Simulation summary

H₂(ads) → 2 H(ads) on Mo(110) covered with 4.5 N(CH₃)₂ nm⁻², in-plane cell area 1.12 nm²; harmonic transition-state theory on optB88-vdW//rev-vdW-DF2 (remark: the same calculation in rev-vdW-DF2 missed its lab check on clean surfaces' barriers; the layer rearranges into a higher form than its reference, and a lower one may exist; no saddle, as the path falls straight to the products); common logarithm of the rate constant of the back reaction in s⁻¹ per site, at 300 °C and unit coverages 2.5; log10 γ (reaction probability per gas-phase collision with the surface, no blocking by the layer, 300 °C) -1.4